DFT results

Formula  Functional  Remark  Reaction energy (each species adsorbed separately) [eV]
reaction cyclo[C(CH3)(O)CHCHCHCH]* → (MeCp)* + O* on Ru(0001)  RPBE//rev-vdW-DF2  not checked against measurements  -1.21